Calculated properties

According to DFT (PBEsol), O substituting for N in MgY2AlN [P4/mmm] (1 in 8) has a ΔE_sub of -2.5 eV. According to DFT (PBEsol), a manganese-for-nickel substitution (MnNi) (site 1 of 2) in tetragonal Al4Ni3Rh [P4/mmm] (1/12 substitution) has a ΔE_sub of 0.9 eV. At the DFT (PBEsol) level, a germanium-for-tin substitution (GeSn) (site 2 of 2) in tetragonal Sn3Pd12Nb [P4/mmm] (1/6 substitution) shows a ΔE_sub of 0.6 eV. At the DFT (PBEsol) level, a cadmium-for-mercury substitution (CdHg) (next to 1 S and 3 Se) in monoclinic Hg3SSe2 [Cm] (1/18 substitution) shows a ΔE_sub of -0.7 eV. According to DFT (r2SCAN), an aluminum-for-indium substitution (AlIn) in orthorhombic In2Mg5Sr [Immm] (1/6 substitution) has a ΔE_sub of 0.6 eV. According to DFT (r2SCAN), a phosphorus-for-oxygen substitution (PO) (next to 1 Te) in gamma-TeO2 [P2_12_12_1] (1/16 substitution) has a ΔE_sub of 4.3 eV. At the hybrid DFT (HSE06) level, an arsenic-for-silicon substitution (AsSi) in trigonal Ag3Y3Si2Ge [P31m] (1/6 substitution) (remark: doubtful: it includes the strain energy of another functional's geometry) shows a ΔE_sub of -1.0 eV. According to vdW-DF2, O substituting for P (site 3 of 3) in Ga4Al3P7 [R3] (1 in 21) has a ΔE_sub of -0.9 eV. At the optB86b-vdW level, a phosphorus-for-antimony substitution (PSb) in rhombohedral ZnLaSbS [R-3m] (1/8 substitution) (remark: doubtful: it includes the strain energy of another functional's geometry) shows a ΔE_sub of -0.1 eV. According to MACE-MPA-0 (machine-learned potential), a tellurium-for-arsenic substitution (TeAs) (site 1 of 6) in triclinic AlGaAs2 [P1] (1/12 substitution) has a ΔE_sub of 0.3 eV. According to DFT (r2SCAN), a tungsten-for-tantalum substitution (WTa) (next to 6 Nb and 2 Ta) in orthorhombic Nb13Ta3 [Amm2] (1/6 substitution) has a ΔE_sub of -0.1 eV. At the hybrid DFT (HSE06) level, an indium-for-aluminum substitution (InAl) in tetragonal Al2CS [P-4m2] (1/16 substitution) shows a ΔE_sub of 1.8 eV. At the DFT (PBEsol) level, a zinc-for-platinum substitution (ZnPt) in orthorhombic PtYMg5 [Cmcm] (1/6 substitution) shows a ΔE_sub of 2.0 eV. According to DFT (PBEsol), a potassium-for-barium substitution (KBa) in hexagonal MnBaCO3F2 [P6_3/m] (1/6 substitution) has a ΔE_sub of 2.7 eV. According to PET-MAD-S 1.6 (machine-learned potential), a copper-for-palladium substitution (CuPd) in tetragonal AlAuPd2 [P4/mmm] (1/16 substitution) has a ΔE_sub of 1.0 eV. According to DFT (r2SCAN), a tin-for-aluminum substitution (SnAl) in monoclinic AlGa3PAs3 [Pc] (1/4 substitution) has a ΔE_sub of 1.4 eV.